1. Au (111)/NiSi (111): r2SCAN+rVV10 contact angle 0 degrees
2. TiN (001)/N-terminated Ta2N (0001): r2SCAN+rVV10 contact angle 67 degrees
3. Au (001)/diamond-structured C (110): r2SCAN+rVV10 (remark: this method failed its lab check) contact angle 54 degrees
4. Zn(0001) on Ta3N5(011) (pseudobrookite structure): r2SCAN+rVV10 (remark: this method failed its lab check) contact angle 67 degrees